Computed values

| crystal | case | theory | lowest Wiberg bond order from Fe to Cl | highest Wiberg bond order from Fe to Cl | Wiberg bond order from Fe to hydroxide | Wiberg bond order from Fe to water |
|---|---|---|---|---|---|---|
| aqueous [FeCl2(OH)(H2O)]⁻ ion | distorted tetrahedral, quintet | ωB97M-V/SMD//B3LYP-D4 with no outer waters | 0.31 | 0.33 | 0.40 | 0.15 |